First-principles data

1. HfO2 (Pca21), Si on Hf's site next to Ta on Hf's site, charge -2, spin 1/2, about C1 symmetry, nucleus: O with 1 Ta at 1.99 Å and 2 Hf at 2.05 to 2.15 Å, 1.99 Å from the atom with the most spin: HSE06 hybrid DFT (remark: the electron may be partly the host's own) isotropic part of the ¹⁷O hyperfine tensor 3.00 MHz, anisotropic ¹⁷O hyperfine coupling constant b (A∥ = a + 2b) -2.76 MHz, ¹⁷O NQCC 1.84 MHz, quadrupole asymmetry parameter 0.74, net unpaired spin inside the atomic Voronoi polyhedron 0.027 electrons
2. sapphire (alumina), N_O–Cuᵢ pair, charge +3, spin 3/2, about C1 symmetry, nucleus: O with 4 Al at 1.85 to 1.98 Å, 2.58 Å from the atom with the most spin: HSE06 hybrid DFT isotropic part of the ¹⁷O hyperfine tensor -5.00 MHz, anisotropic ¹⁷O hyperfine coupling constant b (A∥ = a + 2b) -3.66 MHz, ¹⁷O NQCC 2.68 MHz, quadrupole asymmetry parameter 0.37, net unpaired spin inside the atomic Voronoi polyhedron 0.058 electrons, spin-up minus spin-down s occupation in the atom's PAW sphere 0.002 electrons
3. monoclinic zirconia (P2₁/c), Sc_Zr center, charge +1, spin 1, about C1 symmetry, nucleus: O with 1 Sc at 2.19 Å and 2 Zr at 2.19 to 2.30 Å, 2.73 Å from the atom with the most spin: DD-PBE0 on HSE06 geometries (remark: a lower, rearranged state exists) isotropic part of the ¹⁷O hyperfine tensor -23.7 MHz, anisotropic ¹⁷O hyperfine coupling constant b (A∥ = a + 2b) -56.5 MHz, ¹⁷O NQCC -13.2 MHz, net unpaired spin inside the atomic Voronoi polyhedron 0.804 electrons